rev-vdW-DF2 gives CHOH adspecies on the Si termination of tetragonal WSi2(112) (remark: the surface itself rearranges) a nearest surface Si distance from adsorbate C of 1.93 angstrom, a C-H bond length of the adsorbed species of 1.10 angstrom, a C-O bond length of the adsorbed species of 1.39 angstrom and an O-H bond length of the adsorbed species of 0.98 angstrom.
rev-vdW-DF2 predicts that CHCHCHCH adspecies on the Si termination of tetragonal MoSi2(112) has a nearest surface Si distance from adsorbate C of 1.82 angstrom, a nearest surface Mo distance from adsorbate C of 2.41 angstrom, a largest C-H bond length inside the adsorbate of 1.10 angstrom and a longest carbon-carbon bond length in the adsorbate of 1.48 angstrom.
rev-vdW-DF2 predicts that C2H5 adspecies on the Si termination of Mo3Si(110) has a nearest surface Si distance from adsorbate C of 1.93 angstrom, a C-H bond length of the adsorbed species of 1.10 angstrom and an internal C-C bond length of the adsorbate of 1.53 angstrom.
rev-vdW-DF2 gives HCO/CoSi2(110) with mixed Co/Si termination a nearest surface Si distance from adsorbate C of 1.84 angstrom, a nearest surface Si distance from adsorbate O of 1.78 angstrom, a C-H bond length of the adsorbed species of 1.10 angstrom and a C-O bond length of the adsorbed species of 1.31 angstrom.
rev-vdW-DF2 gives C2H4* on Si-terminated C54-TiSi2(111) a nearest surface Si distance from adsorbate C of 1.97 angstrom, a nearest surface Ti distance from adsorbate C of 2.41 angstrom, a largest C-H bond length inside the adsorbate of 1.11 angstrom and an internal C-C bond length of the adsorbate of 1.52 angstrom.
rev-vdW-DF2 predicts that CH3CCHCCH2 adsorbed on Co/Si-terminated CoSi(100) has a nearest surface Si distance from adsorbate C of 1.89 angstrom, a nearest surface Co distance from adsorbate C of 2.01 angstrom, a C-H bond length of the adsorbed species of 1.15 angstrom and a longest carbon-carbon bond length in the adsorbate of 1.52 angstrom.
r2SCAN+rVV10 gives (2,4-dimethylpentadienyl)(ethylcyclopentadienyl)ruthenium adsorbed on dried amorphous SiO2, with strained, exposed Si and 1.4 free OH per nm² (non-dissociative adsorption, θ = 0.69 nm⁻²) (remark: one small patch, and a learned potential made the glass; the surface is metastable, as it has a lower form) a minimum C-Si distance between adsorbate C and surface Si of 1.96 angstrom, a largest Ru-C bond length change, adsorbed minus free molecule of 0.164 angstrom, a largest C-H bond length change, adsorbed minus free molecule of 0.068 angstrom and a largest change in C–C bond distance upon adsorption of 0.036 angstrom.
vdW-DF2 gives aniline adsorbed on bare NiSi(010), in the setting Pnma, whose b is the shortest axis (non-dissociative adsorption, θ = 0.89 nm⁻²) (remark: the thin slab distorts; the surface is metastable, as it has a lower form) a minimum C-Si distance between adsorbate C and surface Si of 2.06 angstrom.
rev-vdW-DF2 predicts that CH3CH2CH2 adspecies on the Si termination of TaSi2(10-12) has a nearest surface Si distance from adsorbate C of 1.93 angstrom, a nearest surface Ta distance from adsorbate C of 2.69 angstrom, a nearest surface Ta distance from adsorbate H of 2.12 angstrom, a C-H bond length of the adsorbed species of 1.15 angstrom and a longest carbon-carbon bond length in the adsorbate of 1.54 angstrom.
rev-vdW-DF2 predicts that Pt(cyclo[C(CH2)CHCHCHCH])(CH3)3 adsorbed on Si-terminated PtSi(011) (axes b < a < c) (remark: a pose with a barely broken bond is lower; some starts fell apart, so it may be short-lived) has a nearest surface Si distance from adsorbate C of 1.94 angstrom, a largest Pt-C bond length inside the adsorbate of 2.39 angstrom and a longest carbon-carbon bond length in the adsorbate of 1.48 angstrom.
rev-vdW-DF2 gives cyclo[CH(SiI3)CHCHCHCH](ads) on RhSi(011) (Si-terminated, MnP prototype, b < a < c) a nearest surface Si distance from adsorbate C of 1.93 angstrom, a nearest surface Rh distance from adsorbate C of 2.53 angstrom, a largest I-Si bond length inside the adsorbate of 2.52 angstrom, a Si-C bond length of the adsorbed species of 1.86 angstrom and a longest carbon-carbon bond length in the adsorbate of 1.56 angstrom.
rev-vdW-DF2 gives a cyclo[CH2CH2CH2CH2CH] adsorbate on IrSi(011) with Si termination (axes b < a < c) a nearest surface Si distance from adsorbate C of 1.92 angstrom and a longest carbon-carbon bond length in the adsorbate of 1.56 angstrom.
rev-vdW-DF2 gives Ni(iPr-dad)2 adsorbed on Si-terminated NiSi2(111) (iPr-dad: 1,4-diisopropyl-1,4-diazabutadiene) a nearest surface Si distance from adsorbate C of 2.28 angstrom, a longest carbon-carbon bond length in the adsorbate of 1.53 angstrom, a largest Ni-N bond length inside the adsorbate of 1.95 angstrom and a largest C-N bond length inside the adsorbate of 1.47 angstrom.
rev-vdW-DF2 gives CH3CH2CH2CH adspecies on the Si termination of NbSi2(10-12) a nearest surface Si distance from adsorbate C of 1.92 angstrom, a nearest surface Nb distance from adsorbate C of 2.59 angstrom, a nearest surface Nb distance from adsorbate H of 2.21 angstrom and a longest carbon-carbon bond length in the adsorbate of 1.56 angstrom.
rev-vdW-DF2 predicts that cyclo[CCHCHCHCH]* on Si-terminated TiSi(210) (b < c < a setting) has a nearest surface Si distance from adsorbate C of 1.85 angstrom, a nearest surface Ti distance from adsorbate C of 2.28 angstrom, a longest carbon-carbon bond length in the adsorbate of 1.44 angstrom and a largest C-H bond length inside the adsorbate of 1.11 angstrom.
rev-vdW-DF2 gives CHCC/Ti5Si3(0001) with mixed Si/Ti termination (remark: the program warned about an electronic state) a nearest surface Si distance from adsorbate C of 1.83 angstrom, a nearest surface Ti distance from adsorbate C of 2.09 angstrom, a longest carbon-carbon bond length in the adsorbate of 1.45 angstrom and a C-H bond length of the adsorbed species of 1.10 angstrom.